First-principles data

[r2SCAN] Al1 La2 Mg1 O6 [R-3]: imaginary part of the interband dielectric function at 0.5 eV = 15, imaginary part of the interband dielectric function at 0.75 eV = 7.5, imaginary part of the interband dielectric function at 1 eV = 4.0, imaginary part of the interband dielectric function at 1.25 eV = 1.6, imaginary part of the interband dielectric function at 1.5 eV = 1.1, imaginary part of the interband dielectric function at 2 eV = 0.61
[r2SCAN] Au4 In3 Mg1 Sr2 [P-4m2]: density of states at the Fermi level = 0.54 per eV per atom